[r2SCAN+rVV10//rev-vdW-DF2] the reaction CH3CC(O)CHC* → CH3C* + CCHCO* on Ru(0001) (remark: the same calculation in rev-vdW-DF2 missed its lab check): ETS − EIS, with the adsorbed reactant as initial state = 0.34 eV
[optB88-vdW//rev-vdW-DF2] the reaction SiH2OH* → SiH2* + OH* on Mo(110) (remark: the same calculation in rev-vdW-DF2 missed its lab check): ETS − EIS, with the adsorbed reactant as initial state = 0.43 eV